elementary step Si2Cl6* → SiCl2SiCl3* + Cl* on CoSi2(111) (Si termination) with N,N'-diisopropylacetamidinate pre-adsorbed at 1.3 per nm², 1.49 nm² cell, iPr-amd: N,N'-diisopropylacetamidinate by harmonic transition-state theory on r2SCAN+rVV10//rev-vdW-DF2 (remark: the same calculation in rev-vdW-DF2 missed its lab check on clean surfaces' barriers; may be too fast, as any rise to the separated fragments isn't counted) → log10 of the forward rate constant in s⁻¹ (200 °C) 5.7, log10 of the forward rate constant in s⁻¹ (300 °C) 6.9, log10 of the forward rate constant in s⁻¹ (400 °C) 7.7, log10 of the reaction probability per collision from the gas (300 °C, if the layer doesn't block it) -5.7
MgZn3Se4 (P-43m), Re on Zn's site, an ordered alloy, with the pure elements as reservoirs by r2SCAN with HSE06 band edges (remark: not checked against measurements) → formation energy with Fermi level in mid gap 4.47 eV, most stable charge with Fermi level in mid gap 1 e
wurtzite ZnO with Li on 8.33% of the cation sites and compensating vacancies on 4.17% of the O sites, stress-free, one quasi-random Zn44Li4O46 cell, uniform polarization reversal through the layered hexagonal structure by LDA (remark: not checked against measurements) → switching barrier 94.8 meV per formula unit, energy of the reversed state relative to the start, with the dopants left in place 17.4 meV per formula unit, spontaneous polarization (half the charge switched along c) 84.1 μC/cm²
Si on W's site beside a vacancy of Se in free-standing monolayer 2H-WSe2 by dielectric-dependent range-separated hybrid r2SCAN → most stable charge with Fermi level in mid gap 0.00 e, highest stable charge 1 e, lowest stable charge -1 e
adsorbate-free Pt (111) facet, surface Pt atom (bonded to 9 Pt, and to As of the adsorbate; 0.1 Å above the adsorbate-free surface's top heavy atom) beside intact adsorbed AsH3, coverage = 0.94/nm2 by r2SCAN ΔSCF on r2SCAN+rVV10 geometries (remark: its lab check passed, but had no case like this; at best metastable, as a reacted form is lower) → core-level Pt 4f7/2 binding energy (from the Fermi level, calibrated to one measured line) 71.67 eV, core-level Pt 4f7/2 binding-energy shift (relative to the substrate's own line) 0.61 eV, initial-state part of the Pt 4f7/2 shift (relative to the substrate's own line) 0.31 eV, final-state (screening) part of the Pt 4f7/2 shift (relative to the substrate's own line) 0.30 eV
F_ad on the (0001) face of Ti, fluorine coverage of 1.9 nm⁻², most stable position by rev-vdW-DF2 (remark: magnetic, but relaxed without spin) → vibrational frequency of F in the fixed host (lowest of three modes) 240 cm⁻¹, vibrational frequency of F in the fixed host (middle of three modes) 254 cm⁻¹, vibrational frequency of F in the fixed host (highest of three modes) 342 cm⁻¹
amorphous indium zinc oxide with an atomic In:Zn ratio of 2:1, mean spectrum of 8 random O atoms, sample 2, generated by quenching, no defect introduced, smeared by 1 eV, energy axis anchored to the peak position measured for ZnO by r2SCAN with half a core hole (remark: not checked against measurements; a learned potential made the glass) → peak cross-section of the O K-edge absorption (1st of 2 peaks) 1.02 Mb, peak cross-section of the O K-edge absorption (2nd of 2 peaks) 0.78 Mb
gaseous BMeBr, name: bromo(methyl)boron by G0W0@ωB97X-D3(BJ)//ωB97X-D3(BJ) (remark: not checked against measurements) → binding energy of occupied level 1 (counted from the highest, with levels of like energy grouped) 8.2 eV, binding energy of occupied level 2 (counted from the highest, with levels of like energy grouped) 11.2 eV, binding energy of occupied level 3 (counted from the highest, with levels of like energy grouped) 11.6 eV, binding energy of occupied level 4 (counted from the highest, with levels of like energy grouped) 11.6 eV, binding energy of occupied level 5 (counted from the highest, with levels of like energy grouped) 12.9 eV, binding energy of occupied level 6 (counted from the highest, with levels of like energy grouped) 13.3 eV
monoclinic ZrO2 (No. 14), vacancy–Nb complex (V_O–Nb_Zr), charge -2, spin 1/2, on the O site with 4 Zr at a mean 2.21 Å, about C1 symmetry, nucleus: Zr with 6 O at 2.02 to 2.35 Å, 3.13 Å from the atom with the most spin by r2SCAN on HSE06 geometries → net spin on the atom (in its Voronoi cell) -0.036 electrons
Si4O5N2 on Si(001), O atom (bonded to 2 Si at 1.63 to 1.64 Å with an angle of 135°; 2.8 Å from the defect's centre; 4.4 Å into the amorphous Si4O5N2 from the other interface) at an O vacancy (charge 0; 4.2 Å into the amorphous Si4O5N2 from the interface) in a stack by PBEsol ΔSCF on HSE06 geometries (remark: atoms' shifts narrowly missed their lab check; one small model of the interface) → core-level O 1s binding-energy shift (relative to the same atom without the defect) 0.04 eV, initial-state part of the O 1s shift (relative to the same atom without the defect) 0.13 eV, final-state (screening) part of the O 1s shift (relative to the same atom without the defect) -0.09 eV
amorphous indium gallium oxide with an atomic In:Ga ratio of 1:5, Ga atom (bonded to 5 O; 3.56 Å from the defect) at an O vacancy (charge +2; the missing O was bonded to 3 Ga; nearest metals Ga at 1.6 Å, Ga at 2.4 Å, Ga at 3.1 Å, In at 3.3 Å and Ga at 3.6 Å) by r²SCAN (remark: not checked against measurements; a learned potential made the glass; includes a lasting rearrangement of the glass; without the cell's charged background, about 0.2 eV higher per unit of positive charge; with the core hole its sign may differ) → initial-state Ga 1s binding-energy shift (relative to its element's mean in the defect-free film) 0.08 eV, initial-state Ga 1s binding-energy shift (relative to the same atom without the defect) -0.07 eV
amorphous-phase GeS2, one CH4 molecule, lowest-energy site in one cell, centered 2.98 Å from the nearest atom of the pristine glass, shortest contact H–S 2.77 Å by r2SCAN+rVV10 (remark: not checked against measurements; a learned potential made the glass) → solution energy (from the free gas, negative if bound) -0.13 eV, zero-point correction to the solution energy 0.05 eV
amorphous In-Zn oxide (In:Zn = 1:5), Zn atom (bonded to 4 O; 3.51 Å from the defect) at interstitial H (charge +1; as a hydroxyl; nearest metals Zn at 2.3 Å, Zn at 2.4 Å, Zn at 2.5 Å, Zn at 2.5 Å and Zn at 2.8 Å) by r²SCAN (remark: not checked against measurements; a learned potential made the glass; without the cell's charged background, about 0.2 eV higher per unit of positive charge; with the core hole its sign may differ) → initial-state Zn 1s binding-energy shift (relative to its element's mean in the defect-free film) 0.34 eV, initial-state Zn 1s binding-energy shift (relative to the same atom without the defect) 0.15 eV
clean MgO(100), reaction Mg* + 2 HCl(g) + NMe3(g) → Mg vacancy holding 2 H + MgCl2(NMe3)(g) at a top Mg atom (originally bonded to 5 O), surface unit cell of 1.41 nm² by r2SCAN+rVV10 (remark: not checked against measurements) → overall reaction energy per atom removed -0.35 eV
W–O bond cleavage in WO2(OH)-OWO2OH (a cluster model of WO3) by HF2⁻ in aqueous solution, plus 6 explicit H2O, etchant conc. 1 M, route beginning with attachment of the incoming group to the metal by ωB97M-V/C-PCM//B3LYP-D4 (remark: this method missed its lab check; includes the metal's uptake of water; the metal may hold too few waters; forms with a further bridge, which can be much lower, were left out) → Gibbs energy of the reactant complex relative to the separated reactants (25 °C) -126.2 kJ/mol, Gibbs energy of the first transition state relative to the separated reactants (W-F forms and H transfer, 25 °C) -104.0 kJ/mol, Gibbs energy of the first intermediate relative to the separated reactants (with the bond whole and a new group other than water on the metal, 25 °C) -142.7 kJ/mol, Gibbs energy of the second transition state relative to the separated reactants (W-F forms and H transfer, 25 °C) -116.9 kJ/mol, Gibbs energy of the second intermediate relative to the separated reactants (with the bond whole and a new group other than water on the metal, 25 °C) -164.4 kJ/mol, Gibbs energy of the third transition state relative to the separated reactants (W-O breaks, 25 °C) -98.5 kJ/mol
interstitial oxygen near the HfSiO4/Si(001) heterointerface, 7.8 Å into the Si from interface 2, the lower (001) face of Si against HfSiO4, bonded to 2 Si at charge 0 by r²SCAN (remark: one site in one model; shallow levels aren't counted) → stable charge across the gap of Si 0.00 e
α-AlF3 (01-12) surface with one additional AlF3 unit on it, reaction Al(THF)* + THF(g) → Al(THF)2* at the added Al atom (originally bonded to 5 F), surface unit cell of 1.92 nm² by rev-vdW-DF2//r2SCAN+rVV10 (remark: not checked against measurements; a state may be metastable) → reaction energy of the ligand's uptake -1.50 eV
NiSi (No. 62), pair of substitutional Al on the Si site and off-centre substitutional N on the Ni site, MnP-type, 96-site supercell, r = 1.89 Å (lattice-site spacing 2.31 Å), sharing 1 host neighbour(s), N environment 2 Si, 1 Ni by r²SCAN → change in the relaxation volume on pairing 0.0 Å³, largest displacement of a host atom 0.47 Å, Bader charge of Al 2.04 e, shortest Al-Ni distance 2.37 Å, displacement of Al off the lattice site 0.15 Å, Bader charge of N -2.18 e
amorphous indium zinc oxide with an atomic In:Zn ratio of 1:1, O atom (bonded to 4 In; 3.93 Å from the defect) at interstitial H (charge +1; as a hydroxyl; nearest metals Zn at 2.2 Å, In at 2.6 Å, In at 2.7 Å, In at 2.7 Å and In at 2.9 Å) by r²SCAN (remark: such values missed their lab check; a learned potential made the glass) → quadrupole coupling C_Q of ¹⁷O -2.35 MHz, field-gradient asymmetry η 0.62
α-quartz SiO2, vacancy–F complex (V_O–F_O), spin-polarized, total moment 1 μB at charge state +2 and 0 μB at charge state +1, not the lowest-energy structure but a metastable one at charge state +1 by DD-r2SCAN (remark: one charge is never the lowest (negative U); the pair isn't bound at some charges; such values missed their lab check) → emission width at 0 K (electron capture at charge +2) 0.69 eV, emission width at 0 K (hole capture at charge +1) 0.61 eV
a free-standing (100) film of 6 cation layers cut from polar orthorhombic (Pca21) HfO2, polar axis c, 1×2 cell, bare, doped with 1 Al for Hf and 1 F for O per 51 Å² cell, dopants in the middle layers by PBEsol on r2SCAN+rVV10 geometries (remark: not checked against measurements; the doped film is only metastable; includes a rearrangement of a face) → solution energy (taking up corundum and HF and giving off monoclinic HfO2 and H2O) -0.087 eV per Al, magnitude of the change on doping in the vacuum-level step 0.15 eV
fourth transition state in the aqueous cleavage of the Si-O bond of SiF3-OGa(OH)2(H2O) (a cluster model of a silicate of Ga) by F⁻, 3 further explicit waters, etchant at 1 mol/L, associative path; at this point: H transfer by ωB97M-V/SMD//B3LYP-D4 → Si-O Wiberg bond order (bond to the leaving group) 0.43, intrinsic atomic orbital charge on the central Si 1.98 e, intrinsic atomic orbital charge on the leaving O -0.82 e
transition state in the aqueous oxidation of the Ge-H bond of GeH2(SiH3)-H (a cluster model of SiGe) by peracetic acid with HF, 3 further explicit waters, etchant at 1 mol/L, its parts already together, one-step oxidation; at this point: Ge-O forms, H-O forms, Ge-H breaks and O-O breaks by B3LYP-D4/C-PCM → Ge-H distance (bond to the leaving group) 1.634 Å, magnitude of the imaginary frequency 779 cm-1, Ge-O distance (forming bond) 2.987 Å, angle between the forming bond and the bond to the leaving group 8 degrees
Ge (No. 227), undissociated screw dislocation with interstitial Na at its core,, Burgers vector 1/2⟨110⟩, line along ⟨110⟩, core structure: glide set, reconstructed with a double period, one defect per 16.1 Å of line by r²SCAN (remark: this method missed its lab check in Si; the clean core has a lower form, which was corrected for; the clean dislocation would itself be charged) → binding energy to the dislocation (positive if they attract, charge +1) 1.10 eV